DFT results

## Mo₂SeS₃, 2D slab, -0.8% biaxial strain in its plane
GFN1-xTB (tight binding) results
electron effective mass: 0.56 m_e

## Ba₂MnSnO₆ [P-3m1]
GGA-PBE results
remark: doubtful
electron effective mass: 1.72 m_e

## AlB3N2P2 [P3m1]
rev-vdW-DF2 results
electron effective mass: 0.34 m_e

## BaPbHf₂O₆ [P4/mmm]
DFT-LDA results
remark: doubtful
electron effective mass: 0.82 m_e